DFT results

According to r2SCAN, ThCr2Si2-type BaRu2As2 has a bulk modulus of 85 GPa. At the r²SCAN+rVV10 level, B6C12N7 (space group R-3c, no. 167) shows a V/N of 9 Å³ per atom. According to r²SCANh, BaMn2SbP (space group I4mm, no. 107) has an E_form of -0.9 eV/atom. At the r²SCAN+U level, Cu8Fe4Sc4Sn2O21 (space group P1, no. 1) (remark: the magnetic order is undecided) shows a largest local moment of 4.03 Bohr magnetons, a μ_0M_s of 0.00 T and an energy advantage of parallel spin alignment over the best alternative arrangement of -139 meV per magnetic atom. At the r2SCAN level, Cu25Al7 (space group Fm-3m, no. 225) shows a shear modulus of elasticity of 36.9 GPa and an E of 103 GPa. According to r²SCAN+U, KNa2Tl5Co4W4O20 (space group P1, no. 1) has a calculated density of 6.67 g/cm^3 and an energy relative to competing phases of 80 meV atom⁻¹. At the r²SCAN+U level, CoAlO3 (space group C2/m, no. 12) shows a calculated energy gap of 2.5 eV. At the r2SCAN level, LaNi2Pt3 (space group P6/mmm) shows a bulk modulus of 178 GPa. At the r²SCAN+U+rVV10 level, NiCoSnO5 (space group Cc, no. 9) (remark: the magnetic order is undecided) shows a magnetic moment of 0.0 μB per atom. At the r2SCAN level, Ag3ScO3 (space group P-1, no. 2) shows a V/N of 15 Å³ per atom. According to r2SCAN, FrK2As (space group P63cm) has a shear modulus of elasticity of 5 GPa and an E of 13 GPa. According to r2SCAN, Sr3RhO5 (space group Immm, no. 71) has an E_form of -2.4 eV/atom. At the PBEsol level, LaNi3Au2 (space group P6/mmm, no. 191) shows a magnetic moment of 0.0 μB per atom. According to r2SCAN, Sr2Co2ScN3 (space group Cmc21, no. 36) has a calculated density of 4.74 g/cm^3, an energy relative to competing phases of 115 meV atom⁻¹ and a cohesive energy of 4.81 eV/atom. According to r²SCAN+U, Li7Mn9Rh7O32 (space group Cm) has a bulk modulus of 131 GPa. At the r2SCAN level, LuTh3Cr8Al6C6 (space group Cm, no. 8) shows a shear modulus of elasticity of 94 GPa and an E of 225 GPa. According to HSE06, cinnabar-type mercuric selenide has a calculated lowest direct bandgap of 1.49 eV. Experiment gives HgSe (F-43m) a band gap of 0.0 eV (zero-gap material). According to HSE06, calcium ferrite (space group P21, no. 4) has an E_form of -2.1 eV/atom. Measurements on CaFe2O4 (Pnma) find a formation enthalpy of -363.37 kcal/mol, or -2.251 eV/atom (298 K). According to r2SCAN, caesium oxide (space group P42/mnm, no. 136) has a magnetic moment of 0.0 μB per atom. At the PBEsol level, K3BaNb2Mo2O12 (space group Fdd2, no. 43) shows a calculated density of 5.46 g/cm^3, an energy relative to competing phases of -1 meV atom⁻¹ and a D(E_F) of 0.24 per eV per atom. According to HSE06, SrTcO3 (space group Cmc21, no. 36) has a calculated lowest direct bandgap of 2.91 eV. At the r2SCAN level, GdO2 (space group C2/m) shows a largest local moment of 6.85 Bohr magnetons, a μ_0M_s of 0.00 T and an energy advantage of parallel spin alignment over the best alternative arrangement of -3 meV per magnetic atom. At the r²SCAN+rVV10 level, PdScAlTe5 (space group C2/m, no. 12) (no spin) shows a V/N of 29 Å³ per atom. According to r2SCAN, Ca2Mg3CdNiS7 (space group R3m, no. 160) has a calculated lowest direct bandgap of 1.54 eV.